{"formula": "Lu2Sn2O7", "sg": "P41212", "xc": "HSE06 hybrid DFT", "theoretical smallest valence-to-conduction band separation at the same k-point [eV]": 4.28, "D_calc [g cm⁻³]": 7.46, "decomposition energy (negative if stable) [meV atom⁻¹]": 122}
{"formula": "CaGa2O4", "sg": "Cmcm", "xc": "HSE06 hybrid DFT", "theoretical smallest valence-to-conduction band separation at the same k-point [eV]": 4.33, "theoretical band gap with SOC [eV]": 4.33}
{"formula": "magnesium germanium diphosphide", "sg": "I4̄2d", "xc": "HSE06 hybrid DFT", "theoretical smallest valence-to-conduction band separation at the same k-point [eV]": 2.11, "D_calc [g cm⁻³]": 2.99, "decomposition energy (negative if stable) [meV atom⁻¹]": 3, "lab value": "MgGeP2 (sphalerite, F-43m): band gap = 2.0 eV, density = 2.92 g/cm³ (298 K, X-ray)"}
{"formula": "zinc-blende beryllium selenide", "xc": "r2SCAN meta-GGA", "theoretical smallest valence-to-conduction band separation at the same k-point [eV]": 5.03, "lab value": "smallest direct gap = 5.5 eV (zincblende, direct gap at zone centre)"}
{"formula": "lanthanum aluminum nitride (LaAlN₂)", "sg": "Pna2₁", "xc": "HSE06 hybrid DFT", "theoretical smallest valence-to-conduction band separation at the same k-point [eV]": 2.97, "theoretical band gap with SOC [eV]": 2.87}
{"formula": "Bi₂SeS₂", "sg": "R3̄m", "xc": "HSE06 hybrid DFT", "theoretical smallest valence-to-conduction band separation at the same k-point [eV]": 1.56}
{"formula": "Mg₆SiO₈", "sg": "Fm3̄m", "xc": "HSE06 hybrid DFT", "theoretical smallest valence-to-conduction band separation at the same k-point [eV]": 6.85}
{"formula": "ZnGeTeO₆", "sg": "P312", "xc": "HSE06 hybrid DFT", "theoretical smallest valence-to-conduction band separation at the same k-point [eV]": 4.07}
{"formula": "Pt2HfO6", "sg": "P42/mnm", "xc": "HSE06 hybrid DFT", "theoretical smallest valence-to-conduction band separation at the same k-point [eV]": 2.36}
{"formula": "NaGa(BO₃)F", "sg": "P6̄", "xc": "HSE06 hybrid DFT", "theoretical smallest valence-to-conduction band separation at the same k-point [eV]": 6.60}
{"formula": "Zn₅O₈H₈Br₆", "sg": "P1̄", "xc": "HSE06 hybrid DFT", "theoretical smallest valence-to-conduction band separation at the same k-point [eV]": 2.43, "theoretical band gap with SOC [eV]": 2.34}
{"formula": "Zn4CoS5", "sg": "I-4", "xc": "HSE06 hybrid DFT", "theoretical smallest valence-to-conduction band separation at the same k-point [eV]": 3.48}